Computed values

Mn3AlC (Pm-3m)
functional: r²SCAN
shear modulus μ: 79 GPa
Young's modulus (Y): 193 GPa

TaNbB3 (Cmcm)
functional: r²SCAN
shear modulus μ: 228 GPa
Young's modulus (Y): 546 GPa

MnAlSn (P4/nmm)
functional: r²SCAN
shear modulus μ: 46 GPa
Young's modulus (Y): 113 GPa

V3WAl2C2 (P3m1)
functional: r²SCAN
shear modulus μ: 138 GPa
Young's modulus (Y): 336 GPa

ScAlCO (P6_3mc)
functional: r²SCAN
shear modulus μ: 128 GPa
Young's modulus (Y): 312 GPa

orthorhombic TiNiSi (Pnma)
functional: r²SCAN
shear modulus μ: 115 GPa
Young's modulus (Y): 286 GPa

A7 Sb
functional: r2SCAN+rVV10
shear modulus μ: 27 GPa
Young's modulus (Y): 66 GPa
measured: shear modulus 20.4 GPa, Young's modulus 77.8 GPa

kappa-Al2O3
functional: r²SCAN
shear modulus μ: 117 GPa
Young's modulus (Y): 298 GPa
measured: Al2O3 (R-3c): Young's modulus 390 GPa (99.5% Al2O3 ceramic); Al2O3 (phase not stated): shear modulus 162 GPa (ceramic, high purity)